Mg2Ga5Al (Pbam) by DFT (r2SCAN) => free-carrier plasma energy without interband screening 8.41 eV, minimum unscreened plasma energy over polarizations 8.04 eV, lowest plasmon excitation energy 13.84 eV, Q_LSP (−ε′/ε″) at 633 nm 2.2, αs (opaque sample) 12 %, luminous transmittance T_lum for a 10 nm thin film 11 %
La3GaC (C2/m) by DFT (r2SCAN) => mean atomic volume 27.2 Å³/atom
CoNiGa2 (P4/mmm) by DFT (r2SCAN) => resistivity–mean free path product along the worst axis 10.6 ×10⁻¹⁶ Ω m², spin polarization of the current 54 %
NbPd9Sn2 (P4/mmm) by DFT (r2SCAN) => G-modulus 68.8 GPa, Young's modulus 183 GPa, transverse contraction ratio 0.33, crystallographic density Dx 11.3 g/cm3, bulk modulus under hydrostatic loading 178 GPa, universal elastic anisotropy (AU) 0.21